Calculated properties

Calculations on a C atom (in a molecule with no bond to the surface; bonded to N and 3 C; one of 2 alike) of intact adsorbed SiH2(NHtBu)2 on α-cristobalite SiO₂(101) surface with 4.9 single silanol groups per nm² (0.61 nm⁻² coverage) with HSE06 ΔSCF on r2SCAN+rVV10 geometries (remark: its lab check passed, but had no case like this) yield an E_B(C 1s) (adsorbate-free surface E_vac = 0, calibrated to one experimental line) of 291.85 eV.